Simulation summary

| crystal | symmetry | case | method | result |
|---|---|---|---|---|
| ordered Ta0.5Nb0.5N (11-20) surface | P-6m2 | 5.8 Å thick | LDA | density of states within about 0.2 eV of the Fermi level 0.530 states/eV per atom |
| L10 PtPd | P4/mmm | - | r2SCAN+rVV10 | density of states within about 0.2 eV of the Fermi level 1.798 states/eV per atom; mean Fermi velocity 3.347 10⁵ m/s |
| CoSi2 | - | slab model of the (111) surface, thickness ≈ 12 Å | PBEsol | density of states within about 0.2 eV of the Fermi level 0.535 states/eV per atom |
| InYN2 (110) surface | P4/mmm | 11.9 Å thick | PBE | density of states within about 0.2 eV of the Fermi level 0.043 states/eV per atom |